DFT results

According to r2SCAN meta-GGA, Al_W at the (114)[1-10] symmetric tilt grain boundary in C11b WSi2 (substituting on the most compressed W site, one solute atom per 0.82 nm²) (remark: not checked against measurements) has a bulk-to-segregation-site energy difference for the solute, substitutional in bulk WSi2 as reference (negative = exothermic segregation) of -0.39 eV.